First-principles data

amorphous ZrO2, reaction Zr-O + H2 → Zr-H + H-O of one molecule with one Zr-O bond, at one 2.12 Å bond picked as typical, with the attacked Zr bonded to 7 O, and the leaving O to 3 Zr at angles of 107° and 108° to the bond
functional: PBE0-D3(BJ) on r²SCAN+rVV10 geometries
remark: barely checked against measurements; a learned potential made the glass; other bonds change too; probably about 0.2 eV too low, to judge by coupled cluster on molecules; the search is unsure in glasses with a metal; the attacked bond doesn't fully break
barrier height ΔE‡ relative to the infinitely separated molecule and glass: 2.16 eV
activation energy relative to the molecule's lowest-energy state next to the bond: 1.09 eV

4H-silicon carbide, P(i) center, 4H polytype, +3 charge state, free-carrier scattering neglected, directionally averaged
functional: PBEsol (partly with r²SCAN force constants) + T-matrix and Boltzmann transport
remark: the same calculation in r2SCAN missed its lab check on dopants that give free carriers; the defect's scattering is probably a little low; from a small supercell, whose images affect the defect strongly; the force constants are rough
defect concentration nd that lowers κL by 10% at 300 K: 7.9e+18 cm⁻³
defect concentration nd that lowers κL by 50% at 300 K: 1.4e+20 cm⁻³

tetragonal (P42/nmc) ZrO2 with Ca on 6.25% of the cation sites and compensating vacancies on 3.12% of the O sites, stress-free, one quasi-random Zr30Ca2O62 cell
functional: r²SCAN+rVV10
remark: not checked against measurements
min(apc, bpc, cpc): 5.107 Å
bpc (apc ≤ bpc ≤ cpc): 5.112 Å
longest pseudocubic lattice parameter: 5.171 Å

Si-terminated NbSi2(10-12) with an adlayer of NH3, periodic surface cell of 1.53 square nanometres
functional: rev-vdW-DF2
work function at a coverage of 0.7 per nm²: 4.39 eV
Bader net charge per adsorbed species (mean) at 0.7/nm²: 0.05 e

AlIr [Pm-3m], free-standing [100] NW (diameter 1.17 nm), longitudinal transport at 300 K, one 24-atom Al12Ir12 unit per period
functional: PBEsol on rescaled r²SCAN geometries
remark: not checked against measurements
ballistic conductance at E − EF = -0.2 eV: 12.7 G₀
ballistic conductance at E − EF = -0.1 eV: 11.8 G₀
ballistic conductance at E − EF = +0.1 eV: 12.0 G₀
ballistic conductance at E − EF = +0.2 eV: 12.0 G₀

amorphous multicomponent oxide with In, Ga and Zn cations in a mole ratio of 2:1:1, In atom (bonded to 6 O; 2.67 Å from the defect) at interstitial H (charge +1; as a hydroxyl; nearest metals Ga at 2.3 Å, Zn at 2.5 Å, In at 2.7 Å, Ga at 2.7 Å and Zn at 2.8 Å)
functional: DFT (r2SCAN)
remark: not checked against measurements; a learned potential made the glass; without the cell's charged background, about 0.2 eV higher per unit of positive charge; with the core hole its sign may differ
ΔEB(In 1s, initial state) with respect to the pristine-film In average: -0.08 eV
initial-state contribution to the In 1s binding energy shift, referenced to the same atom with no defect present: 0.22 eV

amorphous Al2O3 with 7.2 OH/nm², MoOCl4 adsorbed on a full inhibitor layer of bis(dimethylamino)dimethylsilane (bound by SiMe2(NMe2)2 + H* → SiC4H12N* + C2H7N; 1.8 per nm²), less one molecule per cell,, in-plane cell area 1.11 nm², pressure of the gas 10 Pa
functional: transition-state theory on rev-vdW-DF2//r²SCAN+rVV10
remark: not checked against measurements; one patch of a glass that a learned potential made; the slab has a lower form; with estimated vibrations
log10(equilibrium coverage) of the molecularly adsorbed species at 400 °C, as a fraction of sites and with reactions neglected: -8.0

single Re adatom on free-standing monolayer h-BN with an H-terminated six-atom ring vacancy (6 rim atoms, one H each)
functional: rev-vdW-DF2 on r²SCAN+rVV10 geometries
remark: the same calculation in r2SCAN+rVV10 missed its lab check; a lower state that displaces an atom of the sheet isn't counted
energy relative to an adatom on the pristine sheet at its deepest site: 0.10 eV

amorphous Ga2O3 (a-Ga2O3), Ga atom (neighbours O at 1.83, 1.87, 1.87 and 1.88 Å; nearest metal Ga at 2.97 Å; 4.08 Å from the defect) at an O vacancy holding one H (charge 0; as H on metal; the missing O was bonded to 3 Ga; nearest metals Ga at 2.2 Å, Ga at 2.4 Å, Ga at 2.6 Å, Ga at 3.1 Å and Ga at 3.3 Å)
functional: DFT (r2SCAN)
remark: not checked against measurements; a learned potential made the glass; this method's Ga and In couplings were 30 to 70% too small in two measured radicals; the isotropic part lacks core polarization; this form is never the stable one in HSE06
isotropic ⁶⁹Ga hyperfine interaction A_iso: 41.4 MHz
gallium-69 principal hyperfine value of least magnitude: 38.8 MHz
⁶⁹Ga hyperfine tensor eigenvalue of second-largest magnitude: 39.1 MHz
largest-magnitude principal component of the gallium-69 hyperfine interaction: 46.2 MHz

silicon-I, nearest-neighbor Ge(Si)–Zn(Si) pair, charge +1, spin 3/2, about C3v symmetry, nucleus: Si with 4 Si at 2.36 Å, 5.92 Å from the atom with the most spin, mean of 3 alike
functional: hybrid DFT (HSE06)
remark: the ground state is unsure; probably depends on the cell's size; sensitive to the k-mesh
site spin magnetisation (Voronoi-cell integration): 0.034 electrons
atomic s spin population ρs (PAW sphere): 0.001 electrons
integrated p spin density inside the atomic PAW sphere: 0.015 electrons
d-orbital spin population in the atom's PAW sphere: 0.001 electrons

zinc blende Si0.5Ge0.5, Ni(i) center, chemically ordered alloy, most stable configuration at every charge state
functional: hybrid DFT (HSE06)
remark: not checked against measurements
algebraically smallest eigenvalue of Pij, the elastic dipole tensor, in the 0 charge state (positive if the crystal expands): 2.2 eV
middle principal value of the elastic dipole tensor Pij at q = 0 (positive = expands the crystal): 2.2 eV
largest principal value of the elastic dipole tensor in charge state 0 (positive for lattice expansion): 4.3 eV

the gas-phase ion-pair formation e⁻ + SiF3(NiPr2) → SiF3⁻ + NiPr2⁺ (rearranged) + e⁻
functional: PBE0-D3(BJ)//ωB97X-D3(BJ)
remark: not checked against measurements
0 K thermochemical threshold energy: 7.17 eV

perovskite phase of SrHfO3, (110) thin film, 0% in-plane biaxial strain, P-1, pseudocubic setting with a ≤ b, single domain, clamped cell, 0 K
functional: DFT (LDA)
remark: not checked against measurements
secant permittivity along the film normal between ±1 MV/cm: 28.6
out-of-plane ΔP at 1 MV/cm: 2.45 μC/cm2
stored energy density at an out-of-plane field of 1 MV/cm: 1.23 J/cm³

Σ7 (321)[-111] symmetric tilt grain boundary in fcc Al, pulled along its normal at 0 K with the lateral lattice held, 52-site bicrystal 4.9 Å across at its narrowest with boundaries 14 Å apart, 450 eV cutoff, strain counted from the clean bicrystal's length
functional: DFT (r2SCAN)
distance between the Al-Al neighbours that the load stretches most (at the highest stress): 4.41 Å
radius of the largest void, to the nearest nucleus (at the highest stress): 2.4 Å
largest lateral slip between neighbouring atoms (at the highest stress): 0.7 Å

BF3(OH)⁻ (aq), tetrahedral coordination, spin singlet
functional: B3LYP-D4/C-PCM with no outer waters
largest harmonic vibrational wave number ν̃: 3827 1/cm

HF attack on a B(OH)2-NHSiH3 cluster representing SiBN with B–N bond rupture in aqueous medium, with 3 extra explicit water molecules and 1 M etchant, via an associative route
functional: ωB97M-V/SMD//B3LYP-D4
remark: this method missed its lab check
Gibbs free energy of the product complex relative to the separated reactants at 25 °C: -3.6 kJ/mol

CH3CCH* → CH3CC* + H* on the Si-terminated tetragonal MoSi2(112) surface
functional: optB88-vdW//rev-vdW-DF2
remark: the same calculation in rev-vdW-DF2 missed its lab check
activation energy (Ea) relative to the adsorbed reactant state: 0.99 eV
ETS relative to the gas-phase reactant: -1.13 eV

reaction SiH2Cl2(g) + SiHCl3(g) → SiH2ClSiCl3(g) + HCl(g)
functional: PBE0-D3(BJ)//ωB97X-D3(BJ)
remark: not checked against measurements
reaction enthalpy ΔHr (298 K): 86.1 kJ/mol

a-InGaZnO4 at a low density of 4.75 g/cm³, O atom (bonded to 1 In and 3 Ga; 3.86 Å from the defect) at interstitial H (charge -1; as a hydroxyl; nearest metals Ga at 2.5 Å, Zn at 2.7 Å, In at 2.8 Å, In at 3.1 Å and In at 3.1 Å)
functional: DFT (r2SCAN)
remark: such values missed their lab check; a learned potential made the glass; metals trap two of the electrons, and in HSE06 such forms are almost never as stable as charge +1; includes a lasting rearrangement of the glass
C_Q(¹⁷O): 3.06 MHz
asymmetry ηQ of the quadrupole coupling tensor: 0.89

the gas-phase dissociative ionization e⁻ + CaCl2 → CaCl⁺ + Cl + 2 e⁻
functional: B2GP-PLYP-D3(BJ)//ωB97X-D3(BJ)
remark: not checked against measurements
0 K thermochemical threshold energy: 10.85 eV

HfO2(-111) (monoclinic, fluorinated surface, 18.3 F/nm²), ligand transfer F* + HCl → Cl* + HF, which hands Cl to a top Hf atom (originally bonded to 5 F and 3 O), in-plane supercell area: 1.31 nm2
functional: r²SCAN+rVV10
remark: not checked against measurements; the ligand ends on another atom; the starting site has a lower form; the surface is metastable, as it has a lower form
reaction energy from the separated reactants to the separated products: 0.46 eV

the 180° domain wall on (21-30) in wurtzite ZnS, an IDB* with a kink every 2½ cells, whose step moves those kinks
functional: LDA on r²SCAN+rVV10 geometries
remark: not checked against measurements
domain wall formation energy per unit area: 204.7 mJ/m²
Peierls energy barrier for one-step translation of the whole domain wall: 98.6 mJ/m²

single gas-phase pair of neutral Zn and Ge atoms, zero of energy at infinitely separated atoms, lowest electronic state obtained
functional: scalar-relativistic r²SCAN
remark: not checked against measurements
interaction energy ΔE_int at 0.25 Å: 9821.5 eV
interaction energy ΔE_int at 0.3 Å: 6464.3 eV
interaction energy ΔE_int at 0.35 Å: 4300.0 eV
interaction energy ΔE_int at 0.4 Å: 2918.7 eV
interaction energy ΔE_int at 0.45 Å: 2061.2 eV
interaction energy ΔE_int at 0.5 Å: 1505.3 eV

homogeneous gas-phase protolytic reaction between SiH2Cl2 and CH3OH producing SiHCl2OCH3 and H2
functional: PW6B95-D3(BJ)//ωB97X-D3(BJ)
remark: the same calculation in ωB97M-V missed its lab check on activation energies
ΔH‡(298 K) relative to separated reactants on the singlet surface: 108.3 kJ/mol

amorphous In2O3 (a-In2O3), O atom (bonded to 4 In at 2.11 to 2.22 Å), sample 1, generated by quenching, no defect introduced
functional: HSE06 on r²SCAN geometries
remark: such values missed their lab check; a learned potential made the glass
C_Q(¹⁷O): 2.06 MHz

zinc blende GaN with Zn on 33.3% of the cation sites and Ta on 16.7% of the cation sites, stress-free, one quasi-random Ga24Zn16Ta8N48 cell
functional: DFT-PBEsol
remark: not checked against measurements
lattice parameter a: 4.581 Å

amorphous multicomponent oxide with In, Ga and Zn cations in a mole ratio of 1:3:6, O atom (bonded to 1 In and 3 Zn; 3.68 Å from the defect) at an O vacancy holding one H (charge -1; as H on metal; the missing O was bonded to 1 In, 1 Ga and 2 Zn; nearest metals Ga at 1.9 Å, Zn at 2.0 Å, Zn at 2.3 Å, In at 2.9 Å and Zn at 3.5 Å)
functional: DFT (r2SCAN)
remark: not checked against measurements; a learned potential made the glass; it may ionize in a larger cell; metals trap two of the electrons, and in HSE06 such forms are almost never as stable as charge +1; without the cell's charged background, about 0.2 eV higher per unit of positive charge; with the core hole its sign may differ
ΔEB(O 1s, initial state) with respect to the pristine-film O average: -0.27 eV
initial-state contribution to the O 1s binding energy shift, referenced to the same atom with no defect present: 0.04 eV

initially bare bixbyite-type Y2O3(111) after O → 2 Cl exchange at 4.6 O sites per nm², in-plane supercell area: 1.94 nm2
functional: r²SCAN+rVV10
remark: a rebuilt layer, which a real surface needn't reach
valence band maximum of the slab's upper half relative to vacuum: -7.57 eV
E_LUMO − E_vac for the upper half of the slab: -3.14 eV

one Au atom on free-standing graphene with a single C vacancy
functional: rev-vdW-DF2 on r²SCAN+rVV10 geometries
remark: the same calculation in r2SCAN+rVV10 missed its lab check
adsorption energy at the most stable site, relative to the isolated atom (positive = bound): 2.56 eV
transition-state energy relative to the isolated atom, for passage through the sheet: 0.06 eV
energy relative to an adatom on the pristine sheet at its deepest site: -2.18 eV
ΔETS for passing through the sheet (ref. adatom on pristine sheet): 0.43 eV

wurtzite aluminum nitride, nearest-neighbor V(N)–H(i) pair, charge +1, spin 1/2, about C1 symmetry, nucleus: Al with 4 N at 1.88 to 1.90 Å, 3.02 Å from the atom with the most spin
functional: PBEsol on HSE06 geometries
remark: this charge is never the stable one
quadrupole coupling constant CQ(²⁷Al): -1.94 MHz
site spin magnetisation (Voronoi-cell integration): 0.007 electrons

an adlayer of CH3C on Mo/N-terminated β-Mo2N(001), 1.08 nm² cell
functional: RPBE//rev-vdW-DF2
remark: not checked against measurements; a forced packing, past saturation
E_f per adsorbate at 10.2 nm⁻² (average, referenced to CH4(g) and H2(g)): 3.26 eV

carbon (C) [Fd-3m], W(C) center
functional: hybrid DFT (HSE06)
r_min(W–C), charge state q = -1: 1.85 Å
off-center displacement of W (charge state -1): 0.01 Å